Computed values

crystal, space group, theory, result
tetragonal O5S2Y2Zr2, I4/mmm, r²SCAN, shear elastic modulus 53.4 GPa; Young's modulus of elasticity 142 GPa; Poisson's ratio (μ) 0.33; calculated density 4.57 g/cm^3; incompressibility K 138 GPa; Ranganathan–Ostoja-Starzewski anisotropy index 0.91
orthorhombic HfIn2, Cmmm, r²SCAN, Hf 5d electron count per atom (filled states) 3.2; barycentre of the filled part of the Hf 5d band referenced to the Fermi energy -2.12 eV; In 5s electron count per atom (filled states) 1.0; barycentre of the filled part of the In 5s band referenced to the Fermi energy -6.18 eV; In 5p electron count per atom (filled states) 2.1; barycentre of the filled part of the In 5p band referenced to the Fermi energy -3.69 eV
tetragonal AlGa2YZn, I-4m2, r²SCAN, R(450 nm) 58 %; R(550 nm) 56 %; R(633 nm) 56 %; R(650 nm) 57 %
orthorhombic Au3BaGa2, Cmcm, r²SCAN, shortest Au–Ga bond length 2.56 angstrom; shortest Ba–Au bond length 3.46 angstrom